r2SCAN meta-GGA predicts that GaPd<sub>3</sub>K<sub>2</sub> (#194) has a calculated energy gap of 0.0 eV. HSE06 hybrid DFT gives ZnO (P4/nmm) a calculated energy gap of 2.3 eV. In the lab, ZnO (hexagonal, P63mc) shows a band gap of 3.35 eV. HSE06+D3 gives AlSiAsSe (#164) a calculated energy gap of 0.8 eV. HSE06 hybrid DFT predicts that GeS<sub>2</sub> (#137) has a calculated energy gap of 2.3 eV. In the lab, GeS2 (phase not stated) shows a band gap of 3.4 eV. r2SCAN+rVV10 gives Re<sub>4</sub>AgLi<sub>3</sub>O<sub>8</sub>F<sub>16</sub> (#1) a calculated energy gap of 1.2 eV. optB86b-vdW predicts that Cs2GeI4 (I4/mmm) has a calculated energy gap of 1.0 eV. HSE06 hybrid DFT gives Ra2ZnP2 (Ibam) a calculated energy gap of 1.3 eV. TASK gives ThPBr (#59) a calculated energy gap of 1.8 eV. r2SCAN+rVV10 predicts that HfOSe (#129) has a calculated energy gap of 1.3 eV. r2SCAN+rVV10 gives TeOBr<sub>2</sub> (#11) a calculated energy gap of 2.2 eV. r2SCAN meta-GGA predicts that monoclinic Ga<sub>2</sub>S<sub>3</sub> has a calculated energy gap of 2.3 eV. In the lab, it shows a band gap of 3.2 eV. HSE06 hybrid DFT gives MgCaO<sub>2</sub> (#166) a calculated energy gap of 6.0 eV.